[r2SCAN+U] Co2Ca3O5 [P-3m1, #164]: energy of formation = -2.41 eV/atom
[r2SCAN] Ni4Ti7SiB12 [Pmmm, #47], (001) facet, different cut, spin-unpolarized: surface energy = 2.52 J/m2
[r2SCAN+rVV10] TiGeNbTe4 [R3m, #160] (remark: the magnetic order is undecided): largest atomic moment = 0.38 μB, magnetisation = 0.06 T, size of the spin polarisation at Fermi level = 10 %, lead of parallel spins over the best other order = 1 meV per magnetic atom
[r2SCAN+U+rVV10] Fe9(OH)27·5H2O [P1, #1]: bulk modulus = 69 GPa
[r2SCAN] Ba2MgMoO6 [Fm-3m]: density = 6.14 g/cm³, energy above competing phases = -38 meV/atom, cohesive energy = 5.74 eV/atom
[r2SCAN] YCoHfN3 [Pmmn]: volume = 11.4 Å³/atom
[r2SCAN] VAlO4 [P-1, #2]: shear modulus = 104 GPa, Young's modulus = 259 GPa
[r2SCAN] CoCuSe2 [R3m, #160], NM calculation: volume = 18.9 Å³/atom